{"formula": "2-atom Ni cluster on bare C54-TiSi2(001)", "case": "lowest-energy isomer located, incl. any surface reaction", "xc": "RPBE", "remark": "the same calculation in r2SCAN+rVV10 missed its lab check; it reacts with the surface, and a lower structure may well be missing; the thin slab distorts; the surface is metastable, as it has a lower form", "per-atom energy with the bulk metal as zero [eV]": -0.65, "average binding energy per atom of the supported cluster, free-atom reference (positive = bound) [eV]": 4.79}
{"formula": "Pd4 adsorbed on single-layer 1T-PtSe2", "case": "most stable configuration found, no reaction with the surface", "xc": "r²SCAN+rVV10", "remark": "this method missed its lab check; this method wrongly makes the bulk metal magnetic", "per-atom energy with the bulk metal as zero [eV]": 1.41}
{"formula": "a 3-atom Nb cluster on monolayer WS2", "case": "lowest form found, unreacted with the surface", "xc": "PBEsol", "remark": "the same calculation in r2SCAN+rVV10 missed its lab check; a cluster changed between flat and heaped in this method", "per-atom energy with the bulk metal as zero [eV]": 2.92}